Computed values

GGA-PBEsol run on tetragonal TiHfSb (space group I4/mmm, no. 139) (remark: without LO-TO splitting) finished: top optical phonon = 228 cm⁻¹
HSE run on V3Si (space group P4/mmm) finished: calculated band gap = 0.00 eV [experimental value: V3Si (phase not stated): band gap = 0 eV (a metal, no gap)]
optB86b-vdW run on cubic Pt3Rh (space group Pm-3m, no. 221) (remark: without LO-TO splitting) finished: top optical phonon = 205 cm⁻¹
PET-MAD-S 1.6 (machine-learned potential) run on YAgZnAl2 (space group I4mm) finished: lowest optical phonon at the zone centre (negative if imaginary) = 91.65 cm⁻¹
HSE run on Nb4Ir (space group I4/m) finished: lowest optical phonon at the zone centre (negative if imaginary) = 113.7 cm⁻¹
r²SCAN run on monoclinic CaZnAl (space group C2/m, no. 12) finished: density of states within about 0.2 eV of the Fermi level = 0.429 states/eV per atom, Drude plasma energy (mean over directions) = 4.330 eV, resistivity times mean free path, ρλ (mean over directions) = 17.07 10⁻¹⁶ Ω m²
PET-OMAD-S (machine-learned potential) run on CuCNSe (space group R3m) finished: elastic constant C44 = 7.57 GPa, Poisson's ratio (Hill average) = 0.360, longitudinal speed of sound in a polycrystal = 4.203 km/s, transverse speed of sound in a polycrystal = 1.967 km/s, elastic Debye temperature = 246.6 K
mBEEF run on AgPt2Ga (space group I4/mmm) finished: density of states within about 0.2 eV of the Fermi level = 0.257 states/eV per atom, mean Fermi velocity = 10.03 10⁵ m/s
SG4 run on tetragonal Cs2K2OAt2 (space group I4/mmm, no. 139) (remark: without LO-TO splitting) finished: top optical phonon = 261 cm⁻¹
LDA run on trigonal BaCaAu2Sb2 (space group P-3m1, no. 164) finished: volume = 25.9 Å³ per atom
PET-OMAD-S+D3(BJ) (machine-learned potential) run on ε-InSe, +2.4% uniaxial strain along [0001], other dimensions held finished: lowest optical phonon at the zone centre (negative if imaginary) = 20.47 cm⁻¹
G0W0+BSE run on MgHgS2 (space group C2/m) finished: binding energy of the lowest direct exciton = 0.268 eV, energy of the lowest bright exciton = 3.153 eV, refractive index at 589 nm with excitons = 2.676
PET-OMat-S+D3(BJ) (machine-learned potential) run on rhombohedral SiBiSe3 (space group R-3, no. 148) finished: volume = 26.6 Å³ per atom
HSE06+D3 run on trigonal InSiTe3 (space group P-31m, no. 162), +2.4% biaxial strain in the (0001) plane, other dimensions held finished: calculated smallest direct gap = 1.319 eV, energy relative to the unstrained cell = 10.91 meV/atom, mean in-plane stress, positive in tension = 2.215 GPa
MACE-MPA-0 (machine-learned potential) run on tetragonal CdZn2WAs4 (space group I-42m, no. 121) finished: elastic constant C44 = 20.92 GPa, Poisson's ratio (Hill average) = 0.383, longitudinal speed of sound in a polycrystal = 3.670 km/s, transverse speed of sound in a polycrystal = 1.596 km/s, elastic Debye temperature = 183.9 K
PBEsol0 run on chalcopyrite CdSnAs2 finished: volume = 27.4 Å³ per atom
rVV10 run on SbTeI (space group P3m1) finished: highest zone-centre vibration of the computed cell = 166.9 cm⁻¹
PBEsol+D4 run on GaAlP2 (space group P2/m) finished: energy of formation = -0.25 eV per atom
LDA run on monoclinic Cu2CdSiS2Te2 (space group C2, no. 5) finished: transverse speed of sound in a polycrystal = 2.261 km/s, elastic Debye temperature = 268.3 K
PET-OMat-S (machine-learned potential) run on hexagonal BaAuCu (space group P-6m2, no. 187) finished: bulk modulus = 44 GPa
PET-OMat-S (machine-learned potential) run on Al2SbAs (space group P4/mmm), +2.4% uniaxial strain along [110], other dimensions held finished: energy relative to the unstrained cell = 4.249 meV/atom, uniaxial stress, positive in tension = 2.506 GPa
HSEsol run on orthorhombic Au3Ag4 (space group Immm, no. 71), +2.4% uniaxial strain along [010] finished: volume = 16.9 Å³ per atom
HSE run on tetragonal LaTi2PdAu (space group I4mm, no. 107) finished: density of states within about 0.2 eV of the Fermi level = 0.666 states/eV per atom
HSE run on BaCuO2 (space group Cmcm) (remark: doubtful: a missing or small moment may come from starting with too little spin, or none) finished: density of states within about 0.2 eV of the Fermi level = 0.128 states/eV per atom
GW (G0W0@HSE06) run on orthorhombic InAlPAs (space group Pmm2, no. 25), +0.75% uniaxial strain along [001] finished: calculated smallest direct gap = 1.877 eV
HSE06+D3 run on trigonal TiSb2O6F2 (space group P-3, no. 147) finished: volume = 15.8 Å³ per atom
HISS run on Hf2Mn3Ga (space group R-3m) finished: calculated band gap = 0.00 eV
PBEsol+SOC run on trigonal CoCu2In2 (space group P3m1, no. 156), at 4 GPa (remark: doubtful) finished: net moment = 0.04 μB per atom
HSE run on Rh2CuSi (space group Fm-3m) finished: volume = 12.4 Å³ per atom
r²SCAN run on hexagonal ScC2 (space group P6/mmm, no. 191) finished: density of states within about 0.2 eV of the Fermi level = 0.332 states/eV per atom, mean Fermi velocity = 6.683 10⁵ m/s
HSE run on monoclinic CsRbYInO4 (space group P2/m, no. 10) finished: calculated smallest direct gap = 4.188 eV
vdW-DF3-opt2 run on tetragonal Hf2Ta2CN3 (space group P4mm, no. 99) finished: calculated band gap = 0.00 eV